Calculated properties

Formula  Space group  System  Functional  Result
Cu2ZnSn0.75Ge0.25S4  Pmn21  random substitutional alloy  DFT-r2SCAN  ΔE_mix 2.5 meV/atom; Ω (regular solution model) 0.105 eV per shared site; density ρ 4.55 g/cc; (V − V_Vegard)/V_Vegard 0.0 %
ZnSi0.875Ge0.125P2  I-42d  random substitutional alloy  DFT-r2SCAN  ΔE_mix 0.5 meV/atom; Ω (regular solution model) 0.020 eV per shared site; density ρ 3.51 g/cc; (V − V_Vegard)/V_Vegard 0.0 %
Y0.733La0.267Ir3B2  P6/mmm  random substitutional alloy  DFT-r2SCAN  ΔE_mix 3.9 meV/atom; Ω (regular solution model) 0.121 eV per shared site; density ρ 14.35 g/cc; (V − V_Vegard)/V_Vegard 0.1 %
HfSe0.125O1.875  P21/c  random substitutional alloy  DFT-r2SCAN  ΔE_mix 114.1 meV/atom; Ω (regular solution model) 2.921 eV per shared site; density ρ 10 g/cc; (V − V_Vegard)/V_Vegard -0.2 %
V0.062Ti0.938O2  Pbca  random substitutional alloy  DFT-r2SCAN  ΔE_mix 2.7 meV/atom; Ω (regular solution model) 0.140 eV per shared site; spin magnetisation per atom 0.02 Bohr magnetons per atom; density ρ 4.14 g/cc; (V − V_Vegard)/V_Vegard 0.1 %
Cu0.375Zn0.625WO4  P2/c  random substitutional alloy  DFT-r2SCAN  ΔE_mix 5.9 meV/atom; Ω (regular solution model) 0.152 eV per shared site; spin magnetisation per atom 0.00 Bohr magnetons per atom; density ρ 7.88 g/cc; (V − V_Vegard)/V_Vegard -0.3 %
Al0.111In0.889As  F-43m  random substitutional alloy  r2SCAN+rVV10  ΔE_mix 4.0 meV/atom; Ω (regular solution model) 0.081 eV per shared site; density ρ 5.44 g/cc; (V − V_Vegard)/V_Vegard -0.2 %
MnNi0.5Co0.5Si  Pnma  random substitutional alloy  DFT-r2SCAN  ΔE_mix 12.2 meV/atom; Ω (regular solution model) 0.146 eV per shared site; spin magnetisation per atom 1.15 Bohr magnetons per atom; density ρ 6.58 g/cc; (V − V_Vegard)/V_Vegard -0.4 %